Calculated properties

MoO$_{48}$Pm$_{16}$Se$_{7}$ [P$\bar{1}$]; HSE06 (remark: 4f levels left out); calculated band gap: 3.99 eV
Zn2GeO4 [Pnma]; r2SCAN; electronic permittivity by r2SCAN: 3.36